Computed values

Q: What does transition-state theory on ωB97M-V//r²SCAN+rVV10 give for the etch step (*Si)GeCl3 + HF(g) → *SiH + GeCl3F(g) (HF breaking the last Ge-Si back bond) on Si(111) terminated with one H per outermost Si atom (surface unit cell of 1.15 nm²) (remark: r2SCAN+rVV10 missed its lab check on barriers)?
A: The common logarithm of the reaction frequency per free site in s⁻¹ at 25 °C, gas supplied at 1 Torr is -35.8, the common logarithm of the reaction frequency per free site in s⁻¹ at 250 °C, gas supplied at 1 Torr is -19.2, the common logarithm of the reaction frequency per free site in s⁻¹ at 600 °C, gas supplied at 1 Torr is -10.3, the lg(k/s⁻¹) at 25 °C, reactant already adsorbed is -30.2 and the lg(k/s⁻¹) at 250 °C, reactant already adsorbed is -12.3.

Task: estimate the transition-state theory on ωB97M-V//r²SCAN+rVV10 result for the reaction O-H* + SiHCl3 → O-SiHCl2* + HCl (first ligand exchange) on α-cristobalite SiO₂(101) terminated by 4.9 non-geminal single silanol groups per nm² (surface cell area 1.63 nm²) (remark: r2SCAN+rVV10 missed its lab check on barriers).
Answer: log10 of the number of barrier crossings per second per free site from the gas at 1 Torr, 100 °C -4.7, log10 of the number of barrier crossings per second per free site from the gas at 1 Torr, 200 °C -3.6, log10 of the number of barrier crossings per second per free site from the gas at 1 Torr, 300 °C -2.9, log10 of the number of barrier crossings per second per free site from the gas at 1 Torr, 400 °C -2.3, common logarithm of the rate constant in s⁻¹ for the adsorbed reactant to cross the barrier at 100 °C 1.0 and common logarithm of the rate constant in s⁻¹ for the adsorbed reactant to cross the barrier at 200 °C 3.2